Q: What does LAK on r2SCAN geometries give for an O atom (bonded to 2 In, 1 Ga and 1 Zn; 2.69 Å from the defect) at interstitial H (charge -1; as H on metal; nearest metals Zn at 1.7 Å, In at 1.8 Å, In at 2.7 Å, Zn at 3.3 Å and In at 3.4 Å) in amorphous In-Ga-Zn oxide (In:Ga:Zn = 1:3:6) (remark: such values missed their lab check; a learned potential made the glass; usually not the lowest form at this charge)?
A: The quadrupole coupling C_Q of ¹⁷O is -1.33 MHz.

Q: What does r2SCAN give for an O atom (bonded to 3 In and 1 Zn at 1.93 to 2.19 Å) in amorphous indium-zinc oxide (1:1 In:Zn) (undefected host, quenched structure no. 4) (remark: such values missed their lab check; a learned potential made the glass)?
A: The quadrupole coupling C_Q of ¹⁷O is -2.41 MHz and the field-gradient asymmetry η is 0.71.

Q: What does r2SCAN give for an O atom (bonded to 1 In and 2 Ga; 2.93 Å from the defect) at interstitial H (charge -1; as H on metal; nearest metals In at 1.8 Å, Ga at 1.9 Å, Ga at 3.2 Å, In at 3.3 Å and Ga at 3.7 Å) in amorphous indium-gallium oxide (1:2 In:Ga) (remark: such values missed their lab check; a learned potential made the glass; usually not the lowest form at this charge)?
A: The quadrupole coupling C_Q of ¹⁷O is 4.51 MHz and the field-gradient asymmetry η is 0.59.

Q: What does LAK on r2SCAN geometries give for an O atom (bonded to 1 In, 1 Ga and 1 Zn; 3.24 Å from the defect) at interstitial H (charge +1; as a hydroxyl; nearest metals In at 2.3 Å, Zn at 2.4 Å, Zn at 2.4 Å, Ga at 2.7 Å and In at 2.8 Å) in a-InGaZnO₄ (cooling rate 3 K/ps) (remark: such values missed their lab check; a learned potential made the glass; includes a lasting rearrangement of the glass)?
A: The quadrupole coupling C_Q of ¹⁷O is 5.31 MHz.

Q: What does LAK on r2SCAN geometries give for an O atom (bonded to 4 Zn; 3.34 Å from the defect) at interstitial H (charge -1; as a hydroxyl; nearest metals Zn at 2.2 Å, Zn at 2.4 Å, Zn at 2.4 Å, Ga at 2.6 Å and In at 2.9 Å) in amorphous In-Ga-Zn oxide (In:Ga:Zn = 1:1:4) (remark: such values missed their lab check; a learned potential made the glass; it may ionize in a larger cell; metals trap two of the electrons, and in HSE06 such forms are almost never as stable as charge +1)?
A: The quadrupole coupling C_Q of ¹⁷O is -1.13 MHz.

Q: What does LAK on r2SCAN geometries give for an O atom (bonded to 2 In and 2 Zn at 1.96 to 2.18 Å) in amorphous In-Ga-Zn-O (In:Ga:Zn = 3:1:1) (undefected host, quenched structure no. 2) (remark: such values missed their lab check; a learned potential made the glass)?
A: The quadrupole coupling C_Q of ¹⁷O is -3.11 MHz.

Q: What does LAK on r2SCAN geometries give for an O atom (bonded to 2 Ga and 1 Zn; 2.96 Å from the defect) at an O vacancy holding one H (charge +1; as H on metal; the missing O was bonded to 2 Ga and 1 Zn; nearest metals Ga at 1.8 Å, Zn at 2.0 Å, Ga at 2.5 Å, Zn at 3.1 Å and Ga at 3.3 Å) in amorphous gallium-zinc oxide (2:1 Ga:Zn) (remark: such values missed their lab check; a learned potential made the glass; the sign means little, as η is near 1)?
A: The quadrupole coupling C_Q of ¹⁷O is 4.66 MHz.

Q: What does r2SCAN give for an O atom (bonded to 3 In; to 3 In and 1 Zn without the defect; 1.94 Å from the defect) at an O vacancy (charge +2; the missing O was bonded to 3 In and 1 Zn; nearest metals Zn at 2.1 Å, In at 2.5 Å, In at 2.8 Å, In at 2.9 Å and Zn at 3.2 Å) in amorphous In-Ga-Zn-O (In:Ga:Zn = 5:1:3) (remark: such values missed their lab check; a learned potential made the glass; includes a lasting rearrangement of the glass)?
A: The quadrupole coupling C_Q of ¹⁷O is 5.60 MHz and the field-gradient asymmetry η is 0.12.

Q: What does HSE06 on r2SCAN geometries give for an O atom (bonded to 3 In and 1 Ga; 3.84 Å from the defect) at interstitial H (charge -1; as H on metal; nearest metals Ga at 1.6 Å, In at 2.1 Å, Ga at 2.9 Å, Ga at 3.3 Å and Ga at 3.7 Å) in amorphous In-Ga-Zn oxide (In:Ga:Zn = 2:1:1) (remark: such values missed their lab check; a learned potential made the glass; usually not the lowest form at this charge; includes a lasting rearrangement of the glass)?
A: The quadrupole coupling C_Q of ¹⁷O is 2.89 MHz.

Task: estimate the LAK on r2SCAN geometries result for an O atom (bonded to 3 In and 1 Ga; 2.96 Å from the defect) at interstitial H (charge -1; as H on metal; nearest metals In at 1.8 Å, Ga at 2.2 Å, Ga at 2.7 Å, Zn at 3.1 Å and In at 3.1 Å) in amorphous In-Ga-Zn-O (In:Ga:Zn = 1:2:1) (remark: such values missed their lab check; a learned potential made the glass; usually not the lowest form at this charge; the sign means little, as η is near 1).
Answer: quadrupole coupling C_Q of ¹⁷O -2.93 MHz

Q: What does r2SCAN with semicore states give for an O atom (bonded to 1 In, 1 Ga and 2 Zn at 1.85 to 2.38 Å) in amorphous In-Ga-Zn-O (In:Ga:Zn = 2:1:2) (undefected host, quenched structure no. 1) (remark: such values missed their lab check; a learned potential made the glass)?
A: The quadrupole coupling C_Q of ¹⁷O is 2.64 MHz.

Q: What does r2SCAN give for an O atom (bonded to 3 Ga; 2.89 Å from the defect) at interstitial H (charge -1; as H on metal; nearest metals Ga at 1.6 Å, Ga at 2.8 Å, Ga at 2.9 Å, Ga at 3.0 Å and Ga at 3.2 Å) in amorphous Ga2O3 (remark: such values missed their lab check; a learned potential made the glass; usually not the lowest form at this charge)?
A: The quadrupole coupling C_Q of ¹⁷O is 4.82 MHz and the field-gradient asymmetry η is 0.78.